hexagonal HgTaS2 [#187] was studied in HSE06, where its ρ equals 8.06 g/cm3 and its energy relative to competing phases equals 27 meV per atom.
cubic Li2NiIn [#216] was studied in PBE, where its ρ equals 5.18 g/cm3, its energy relative to competing phases equals 15 meV per atom, its cohesive energy equals 2.78 eV/atom and its N(E_F) equals 0.48 per eV per atom.
β-bismuth trioxide was studied in r²SCAN, where its ρ equals 8.91 g/cm3, its energy relative to competing phases equals 8 meV per atom and its cohesive energy equals 3.89 eV/atom. Experimentally, it has a density of 9.14 g/cm³ (β, tetragonal). Experimentally, Bi2O3 (P21/c) has a cohesive energy of 1735.6 kJ/mol (298 K, standard enthalpy of atomisation).
tetragonal Rb3Tl2Cl5 [#123] was studied in r2SCAN+rVV10, where its ρ equals 4.91 g/cm3, its energy relative to competing phases equals 3 meV per atom and its cohesive energy equals 3.23 eV/atom.
LiNiAlSi [F-43m] was studied in r²SCAN, where its ρ equals 4.28 g/cm3, its cohesive energy equals 3.99 eV/atom and its N(E_F) equals 0.185 per eV per atom.
tetragonal Hf2ReIr [#123] was studied in r²SCAN, where its ρ equals 17.62 g/cm3, its energy relative to competing phases equals 13 meV per atom, its cohesive energy equals 7.64 eV/atom and its N(E_F) equals 0.31 per eV per atom.
Within r2SCAN+rVV10, Li2Mg4Hf9N14 [R-3m] is found to have a ρ of 9.96 g/cm3, an energy relative to competing phases of 20 meV per atom, a cohesive energy of 6.51 eV/atom and a N(E_F) of 0.06 per eV per atom.
tetragonal K2ReNCl4 [#99] was studied in rev-vdW-DF2, where its ρ equals 3.46 g/cm3 and its energy relative to competing phases equals 63 meV per atom.
Within r²SCAN, Pt2CuGa [I4/mmm] is found to have a ρ of 15.60 g/cm3, an energy relative to competing phases of -40 meV per atom, a cohesive energy of 5.04 eV/atom and a N(E_F) of 0.24 per eV per atom.
tetragonal YMgPb [#139] was studied in r²SCAN, where its ρ equals 6.71 g/cm3, its energy relative to competing phases equals -82 meV per atom and its N(E_F) equals 0.31 per eV per atom.
trigonal SrAg2S2 [#164] was studied in r²SCAN, where its ρ equals 5.47 g/cm3, its energy relative to competing phases equals 2 meV per atom and its cohesive energy equals 3.75 eV/atom.
tetragonal MoTcRh2 [#119] was studied in PBEsol, where its ρ equals 11.84 g/cm3 and its N(E_F) equals 1.01 per eV per atom.